First-principles data

Q: What does r²SCAN on r²SCAN+rVV10 geometries give for a surface Al atom (bonded to 3 N, and to O of the adsorbate; 1.8 Å below the adsorbate-free surface's top heavy atom; one of 2 alike) beside intact adsorbed MoO2Cl2 on AlN(0001) with a 3:4 ratio of adsorbed F to top-layer Al (surface concentration Γ = 1.00 nm⁻²) (remark: the slab has an unscreened polarization field; a bond of the surface opens)?
A: The Bader charge of Al (ground state) is 2.42 e, the Bader charge of Al (with the core hole, counting its charge) is 2.74 e and the range of the initial-state Al 2p3/2 shifts over the like atoms (highest less lowest) is 0.14 eV.

Q: What does r2SCAN give for the $\mathrm{La_{Al}}$–$\mathrm{Ca_{Al}}$ center in corundum (Al$_{2}$O$_{3}$) (charge state -1)?
A: The Bader charge of Al (one atom 4.1 Å from the defect's centre) is 2.51 e.